Calculated properties

| formula | symmetry | case | theory | remark | result |
|---|---|---|---|---|---|
| amorphous InGaZnO4 of low density (4.75 g/cm³) | - | O atom (bonded to 2 In and 2 Zn at 1.91 to 2.18 Å), defect-free, quenched sample 7 | HSE06 on r2SCAN geometries | such values missed their lab check; a learned potential made the glass | quadrupole coupling C_Q of ¹⁷O -3.70 MHz |
| quartz (SiO₂) | No. 154 | complex formed by a C substitutional on Si and an interstitial Cu atom, charge +2, C1 symmetry, local vibrational mode: the highest of 2 | HSE06 at r2SCAN's lattice | its lab check passed, but had no case like this | harmonic wavenumber 1588 cm-1 |
| ferroelectric Pca2_1 Hf₀.₅Zr₀.₅O₂(001) film sandwiched between Mo(110) electrodes under short-circuit conditions | - | 8 cation planes thick, ordered alloy, bcc Mo strained to fit the film, abrupt single-domain model, polarization counted from cubic fluorite, polarized from bottom to top, with one O vacancy between cation planes 1 and 2 from the bottom, on a site that is fourfold in the bulk, one per 79 Å², neutral cell | LDA on r2SCAN+rVV10 geometries | not checked against measurements; the defect is spread over several sites | vacancy formation energy (relative to O2 at 0 K, uncorrected) 6.01 eV |
| monoclinic HfO₂ | - | C substitutional on O, threefold-coordinated O site, charge state +4, C relaxed off-site into an interstitial–vacancy-like configuration, free-carrier scattering neglected, directionally averaged | PBEsol (partly with r2SCAN force constants) + T-matrix and Boltzmann transport | the same calculation in r2SCAN missed its lab check on dopants that give free carriers; the defect's scattering is probably a little low; the host's anharmonic force constants fit less well than usual | threshold defect concentration (lowering the lattice thermal conductivity at 300 K by 10%) 1.8e+19 cm⁻³; threshold defect concentration (lowering the lattice thermal conductivity at 300 K by 50%) 2.7e+20 cm⁻³ |
| O₃* dissociation to O₂* + O* on O/Ru(0001) with an initial coverage of 5.9 O atoms/nm² | - | A = 1.02 nm² | harmonic transition-state theory on r2SCAN+rVV10//rev-vdW-DF2 | the same calculation in rev-vdW-DF2 missed its lab check on clean surfaces' barriers; no saddle, as the path falls straight to the products; may be too fast, as any rise to the separated fragments isn't counted; a reactant or product has no intact minimum | log10 of the backward rate constant in s⁻¹ (300 °C, per site at unit coverages) -9.7 |
| O at the Σ9 (221)[1-10] symmetric tilt boundary in body-centred cubic Mo | - | interstitial segregant, 3.36 atoms/nm² of boundary | LAK + Landauer transport | the same calculation in r2SCAN missed its lab check on pure metals' clean boundaries; may not be converged | specific resistance added to the clean boundary's 0.244 fΩ m²; specific resistance 1.19 fΩ m²; mean electron reflection probability 57.7 %; Landauer conductance per area 0.4858 ×10¹⁵ S/m² |
| 3-atom antimony cluster on the (110) surface of tungsten | - | unreacted with the surface | r2SCAN+rVV10 | this method missed its lab check | energy of the heaped or upright form less the flat-lying form 3.22 eV |
| clean (100) surface of silicon with p(2×2) ordering of buckled dimers | - | F atom (in BF2; bonded to B; one of 2 alike) of reacted BF3 (split into BF2 (on Si) and F (on Si)), surface coverage 0.85 nm⁻² | r2SCAN ΔSCF on r2SCAN+rVV10 geometries | not checked against measurements; other products may be lower | core-level F 1s binding-energy shift (relative to F bonded to B in gaseous BF3) -2.90 eV; initial-state part of the F 1s shift (relative to F bonded to B in gaseous BF3) -0.36 eV; final-state (screening) part of the F 1s shift (relative to F bonded to B in gaseous BF3) -2.54 eV |
| the reaction MoHCp2* → MoH(Cp)* + (Cp)* on Si-terminated Mo3Si(110) | - | - | optB88-vdW//rev-vdW-DF2 | the same calculation in rev-vdW-DF2 missed its lab check | activation barrier from the adsorbed reactant 0.23 eV |
| CoSi₂ | No. 225 | freestanding 0.61 nm (111) film, 6 atomic planes, both surfaces ending in Si 0.77 Å above the adjacent Co plane as cut, ordered O overlayer adsorbed on the upper surface at a coverage of 8.2 atoms nm⁻² | DFT-r2SCAN | - | height of O above the film's highest atom 0.99 Å; shortest distance from adsorbed O to Si 1.60 Å |
| AlSc | No. 221 | interstitial F atom, F₂ partial pressure of 1 bar, provided no compound precipitates | RPBE on rescaled r2SCAN geometries | not checked against measurements; beyond the dilute limit, so only a formal value | log10 of the solubility in F atoms per host atom (100 °C) 30.3; log10 of the solubility in F atoms per host atom (400 °C) 15.3; log10 of the solubility in F atoms per host atom (800 °C) 8.4 |